First-principles data

When rock-salt ThN (Fm3̄m) is calculated with r²SCAN, the shear modulus of elasticity is 91 GPa and the Young's modulus E is 236 GPa.

When MgCuGa (Amm2) is calculated with r²SCAN, the shear modulus of elasticity is 42 GPa and the Young's modulus E is 107 GPa.